non-crystalline In-Ga-Zn oxide with In, Ga and Zn in a 10:1:1 molar ratio by HSE (remark: a learned potential made the glass; not checked against measurements) -> mean effective mass of electrons 0.224 m_0